When Al on Si's site with added H near the interface of nitrided SiO2 on the polar faces of 4H-SiC (0.5 Å into the 4H-SiC from interface 1, the Si face, (0001), of 4H-SiC against nitrided SiO2) is calculated with r2SCAN (remark: one site in one model; its depth differs with its charge; this method missed its lab check), the r(N-H) at charge 0 is 1.024 Å, the ν̃_harm(N-H), charge state 0 is 3406 cm-1, the N-H stretch wavenumber with anharmonic correction, charge 0 is 3260 cm-1, the harmonic N–D stretching frequency, charge state 0 is 2489 cm-1 and the anharmonic ν(N-D), q = 0 is 2410 cm-1.